SnGe3 (P3m1), neutral Ge interstitial, 36-atom cell by GGA-PBEsol → D(E) averaged from about 0.4 eV below to about 0.4 eV above E_F 0.177 states/eV per atom
GaBBi2 (P3m1), neutral B vacancy, 36-atom cell by PBE+D3(BJ) → D(E) averaged from about 0.4 eV below to about 0.4 eV above E_F 0.227 states/eV per atom
O4TiV (Cmmm), (010) face, 6.6 Å thick film by GGA-PBE (remark: doubtful: the gap is so narrow that the bands may be crossed or inverted) → calculated band gap 0.1 eV
BaClBr (P4/nmm) by PET-OMAD-S (machine-learned potential) → E_form -2.5 eV atom⁻¹